Simulation summary

a-InGaZnO₄ containing one V_O (cooling rate = 3 K/ps), realization no. 1 of the 168-atom cell | HSE06 + transition-state theory with r2SCAN prefactors (remark: a learned potential made the glass; not checked against measurements; the highest saddle's energy is only estimated) | log10(D [cm²/s]) (q = +2, T = 100 °C): -21.7 | log10(D [cm²/s]) (q = +2, T = 200 °C): -17.2 | log10(D [cm²/s]) (q = +2, T = 300 °C): -14.2 | log10(D [cm²/s]) (q = +2, T = 400 °C): -12.2